With GGA-PBEsol, we obtain for tetragonal Nb3Sc2Zn (P4/mmm, no. 123) a density of states within about 0.2 eV of the Fermi level of 1.051 states/eV per atom.
Calculations on rhombohedral AgInSe2 (R-3m, no. 166) (biaxial ε∥ = -1.5%, (11-20) plane) with r2SCAN+D4 yield a density of states within about 0.2 eV of the Fermi level of 0.212 states/eV per atom, a mean Fermi velocity of 3.630 10⁵ m/s, an energy relative to the unstrained cell of 3.578 meV/atom and a mean in-plane stress, positive in tension of -1.746 GPa.